{"formula": "YTaO4", "sg": "P21/c", "xc": "GGA-PBE", "remark": "doubtful", "mh* (harmonic average over directions) [m_0]": 2.215}
{"formula": "Li3PSe4", "sg": "I-42m, tetragonal", "xc": "GGA-PBE", "mh* (harmonic average over directions) [m_0]": 1.052, "G_Hill [GPa]": 10.06, "aggregate Young's modulus Y (VRH) [GPa]": 26.92, "elastic stiffness constant C11 [GPa]": 40.24, "elastic stiffness constant C12 [GPa]": 20.74}
{"formula": "hexagonal CdH2O2", "xc": "r²SCAN", "mh* (harmonic average over directions) [m_0]": 1.138}
{"formula": "Y3InO6", "sg": "Pc", "xc": "r²SCAN", "remark": "doubtful", "mh* (harmonic average over directions) [m_0]": 2.472}
{"formula": "GaS", "sg": "P6_3mc, hexagonal", "case": "2D form, 3 layers", "xc": "r2SCAN+D3(BJ)", "mh* (harmonic average over directions) [m_0]": 4.824}
{"formula": "SSe7Si2Sn2", "sg": "P1, triclinic", "xc": "GGA-PBEsol", "remark": "doubtful", "mh* (harmonic average over directions) [m_0]": 0.705}
{"formula": "SnZnSe2", "sg": "R3m", "xc": "GLLB-SC", "mh* (harmonic average over directions) [m_0]": 0.412}
{"formula": "SSe5Sn2Zr", "case": "2D form", "xc": "r²SCAN", "mh* (harmonic average over directions) [m_0]": 0.344, "ΔE_mix vs. isostructural 2D ZrSn2S6 and 2D ZrSn2Se6 [meV/atom]": -9.759}
{"formula": "CdCl2", "sg": "R-3m, rhombohedral", "case": "2D form, 1 layer", "xc": "PBE+D3(BJ)", "remark": "doubtful", "mh* (harmonic average over directions) [m_0]": 1.114}
{"formula": "3R-MoSe2", "case": "2D form, 1 layer", "xc": "PBE+D3(BJ)", "mh* (harmonic average over directions) [m_0]": 0.665}
{"formula": "BiSb3SeTe5", "sg": "Cm, monoclinic", "xc": "GGA-PBE", "mh* (harmonic average over directions) [m_0]": 0.264}
{"formula": "ZrNBr", "sg": "R-3m", "case": "sheet, 3 layers", "xc": "LDA", "mh* (harmonic average over directions) [m_0]": 3.657}